First-principles data

| Crystal | System | Functional | Smallest bonded Co–Si distance [angstrom] | Maximum Co–Si bond length [angstrom] | Distance from surface Co to the bonded S atom of the adsorbate [angstrom] |
|---|---|---|---|---|---|
| bare CoSi2(111), ending in a Si-Co-Si trilayer | surface Co atom (bonded to 7 Si, and to S of the adsorbate; 0.6 Å below the adsorbate-free surface's top heavy atom) beside intact adsorbed SO2, coverage 0.91 per nm² | r2SCAN+rVV10 | 2.28 | 2.36 | 2.15 |